## the reaction RhCl(PF3)2* → RhCl(PF3)* + PF3* on Rh(211) precovered with 4.5 Si per nm², 1.78 nm² cell
optB88-vdW//rev-vdW-DF2 results
remark: the same calculation in rev-vdW-DF2 missed its lab check on clean surfaces' barriers; a bond is so stretched that an adsorbate may be little more than its pieces; it may split as it lands; no saddle, as the path falls straight to the products; further bonds break past the saddle
energy of the proposed path's top above the adsorbed reactant: 0.03 eV

## surface reaction Al(CH3)3_ads → Al(CH3)2_ads + CH3_ads on Ru(0001) with a F precoverage of 11.8 × 10¹⁴ atoms/cm², A = 1.02 nm²
r2SCAN+rVV10//rev-vdW-DF2 results
remark: the same calculation in rev-vdW-DF2 missed its lab check on clean surfaces' barriers; it may split as it lands; no saddle, as the path falls straight to the products
energy of the proposed path's top above the adsorbed reactant: 0.21 eV